HSE06 predicts that the (001) surface of Mg5In2Sn2 in C2/m (12.4 Å film) has a computed energy gap of 0.00 eV. HSE06 gives cubic GaZnRhIr in F-43m, No. 216 a density of states within about 0.4 eV of the Fermi energy of 0.203 states/eV per atom, a G_VRH of 107.1 GPa, a VRH Young's modulus of 277.2 GPa, a single-crystal elastic constant C11 of 347.5 GPa, a single-crystal elastic constant C12 of 162.7 GPa and a single-crystal elastic constant C44 of 118.2 GPa. HSE06 predicts that monoclinic Sn3AsTe2(001) surface in C2/m, No. 12 (film thickness 6.6 Å) has an electron work function of 4.77 eV. PBEsol predicts that Tl2PtCl4Br2 in I4/mmm has a computed widest gap in the density of states around EF of 1.130 eV and a computed electronic gap between occupied and empty levels of 1.130 eV.